With GW (G0W0 from PBE), we obtain for cubic KNa2Sb in Fm-3m, no. 225 (at a pressure of 6 GPa) a calculated lowest direct band-gap energy E_dir of 2.769 eV. As measured, KNa2Sb (cubic, Fm-3m) has a band gap of 1.0 eV (p-type photocathode).

With PBEsol, we obtain for cubic Li2S (+3% [110]/[001] shear strain) a calculated lowest direct band-gap energy E_dir of 4.135 eV.